DFT results

rhombohedral yttrium scandium oxide (Y3ScO6) (R3, #146)
functional: DFT-r2SCAN
remark: doubtful: it includes the strain energy of another functional's geometry
E_f: -3.9 eV atom⁻¹

zinc blende AlSb
functional: DFT-r2SCAN
E_f: -0.3 eV atom⁻¹
observed: formation enthalpy = -12.44 kcal/mol (sphalerite, 298 K, extrapolated from 800 K with constant ΔCp, solid-electrolyte emf)